DFT results

According to MS2, a (001) slab of orthorhombic WMo2Si6 (space group C222) (13.2 Å film) (remark: doubtful: it includes the strain energy of another functional's geometry) has a surface energy of 2.21 J/m2.
According to MACE-MPA-0 (machine-learned potential), a (010) slab of orthorhombic TaW (space group Cmmm) (13.9 Å film) has a surface energy of 2.78 J/m2.
According to DFT (LDA), a F dopant on an O site (F_O) (next to 1 Nb and 2 V) in monoclinic Nb2WVO8 (space group P2/m) (12.5% F) (remark: doubtful: the cell's symmetry or starting geometry may have kept it from a lower structure) has a density of states within about 0.4 eV of the Fermi level of 0.498 states/eV per atom, a spin polarisation near the Fermi level of 6.93 %, a net spin moment of the cell of 0.762 μB and a largest spin moment on one atom of 0.587 μB.
According to DFT-PBE, a (010) slab of orthorhombic HfVSi4 (space group Amm2) (3.6 Å film) has a mean distance to the nearest neighbour of 2.456 Å, a distance between the film's outermost nuclei of 3.217 Å and a shortest distance between two atoms of 2.363 Å.
At the HSE06@PBE level, a (100) slab of tetragonal Li2CaGeO4 (lithium calcium germanate) (space group I-42m) (5.1 Å film) shows an ionization energy of 8.27 eV.
According to PW91, a (100) slab of B27 titanium monosilicide (6.5 Å film) (remark: doubtful: it includes the strain energy of another functional's geometry) has a surface energy of 2.43 J/m2.
According to DFT-PBE, a (110) slab of tetragonal HfTi2N3 (space group I4/mmm) (4.3 Å film) has a density of states within about 0.2 eV of the Fermi level of 0.476 states/eV per atom.
According to DFT-PBEsol, monoclinic Hf3ZrNb2C3N3 (space group Pm) has a volume of 11.5 Å³/atom.
At the DFT-PBEsol level, a sheet of CrCl3 shows a computed band gap of 1.72 eV.
At the DFT (r2SCAN) level, a Bi dopant on a Cd site (BiCd) in defect chalcopyrite cadmium gallium selenide (space group I-4) (1 in 5) shows a net spin moment of the cell of 0.993 μB and a largest spin moment on one atom of 0.209 μB.
At the PBE+D3(BJ) level, a neutral S-site vacancy (VS) (site 2 of 3) in trigonal ZrSnS3Se (space group P3m1) (24-atom cell) shows a mean outward shift of the defect site's first shell of neighbours of 0.075 Å and a largest shift of a host atom of 0.075 Å.
According to DFT-PBEsol, N substituting for O (site 4 of 4) in TaNbV2O10 (space group P4) (1 in 20) (remark: doubtful) has a net spin moment of the cell of 0.998 μB and a largest spin moment on one atom of 0.473 μB.
According to PBE+D3, a (11-20) slab of trigonal SnCd2Se2Te (space group P-3m1) (6.3 Å film) has a work function of 4.46 eV.
At the PBE+D3 level, neutral antisite B on the P sublattice (BP) in trigonal AlBNP (space group P3m1) (under -1% of biaxial strain in the (0001) plane (on the ordered crystal's own axes), 36-atom cell, from the pure elements) (remark: doubtful: it includes the strain energy of another functional's geometry) shows a formation energy of 3.00 eV.
At the PW91 level, a (001) slab of monoclinic Ni3Sn4 (space group C2/m) (10.2 Å film) shows a work function of 4.07 eV.
According to DFT (LDA), a (100)-oriented film of InGaAlAs3 (about 8 Å thick ({100} on the underlying tetragonal axes)) has an ionization energy of 5.13 eV.